First-principles data

[DFT-PBEsol] FeNi2Ga in P4/mmm: lattice constant a = 3.573 angstrom, c = 3.539 angstrom, mass per unit volume = 8.926 g/cm3, avg. NN distance rNN = 2.515 angstrom
[DFT-PBEsol] Cs2YScSe4 in P-3m1, +1.2% biaxial strain in the (11-20) plane: E_strained − E_unstrained = 2.049 meV per atom, mean in-plane stress (negative in compression) = 0.952 GPa
[DFT-PBEsol] Ta4W2Mo3 in P-3m1: E_f = -0.15 eV atom⁻¹
[DFT-PBEsol] Mg2CuGaSe4 in I-4: optical transition energy (median) = 4.951 eV, reciprocal of the direction-averaged inverse hole effective mass = 0.419 m_e
[RPA@PBEsol] V2InGe in P4/mmm (remark: doubtful: it includes the strain energy of another functional's geometry): E_f = 0.03 eV atom⁻¹
[PET-OMat-S (machine-learned potential)] Lu3HfZn2Al6 in R3m: G_VRH = 66.54 GPa, VRH-averaged elastic modulus E = 159.9 GPa, elastic stiffness constant C11 = 178.8 GPa, elastic stiffness constant C12 = 42.12 GPa, elastic stiffness constant C13 = 46.12 GPa, elastic stiffness constant C33 = 178.7 GPa
[PBEsol+U] CmSi2 in I41/amd: DOS near EF (about ±0.2 eV) = 0.639 states/eV per atom, spin polarization near EF = -35.72 %, largest on-site spin moment = 6.373 Bohr magnetons
[DFT-PBEsol] Ba2GdSbO6 in Fm-3m: largest on-site spin moment = 6.758 Bohr magnetons
[DFT (LDA)] GaAl2P3 in Cc, +2% uniaxial strain along [100], other dimensions held: E_strained − E_unstrained = 3.945 meV per atom, stress along the uniaxial loading direction (positive for tension) = 3.198 GPa
[LDA+SOC] KLaCl4 in P4/mmm, on the lattice of KLaBr4: elastic stiffness constant C33 = 22.14 GPa, elastic stiffness constant C44 = 5.89 GPa, Poisson's ratio (Hill) = 0.211
[DFT (LDA)] InGa4Al2N7 in R3m: computed minimum direct energy gap = 1.158 eV
[PBEsol+DMFT] MnGaO3 in P63/mmc: computed band gap = 0.48 eV